[r2SCAN+U+rVV10] orthorhombic MnLi5I8 (Cmmm): mean Li Bader volume = 4.1 Å^3, mean Mn Bader volume = 12.8 Å^3, mean I Bader volume = 47.2 Å^3
[r²SCAN] monoclinic In5Au2Sr4 (P2/m): mean Sr Bader volume = 20.4 Å^3, mean Au Bader volume = 31.5 Å^3, mean In Bader volume = 36.3 Å^3